Computed values

rhombohedral barium titanate, K(i) center, each chemical potential set to the energy per atom of the pure element; rev-vdW-DF2 with HSE06 band edges (remark: a lower state may be missing; not checked against measurements); formation energy (EF = Eg/2): 4.85 eV; equilibrium charge state for a mid-gap Fermi level: 1 e
Al7BN8 in Cm, No. 8, Ta(Al) center, ordered alloy, 4b site with 4 N nearest neighbors at an average distance of 1.90 Å, chemical potentials set to those of the pure elements; DFT-HSE06 (remark: a hybrid suits this metal reservoir poorly; not checked against measurements); formation energy (EF = Eg/2): 1.90 eV; equilibrium charge state for a mid-gap Fermi level: 2 e; formation energy at the VBM for charge state +2: -3.16 eV; formation energy at the VBM for charge state +1: 0.04 eV; formation energy at the VBM for charge state 0: 3.52 eV; formation energy at the VBM for charge state -1: 7.68 eV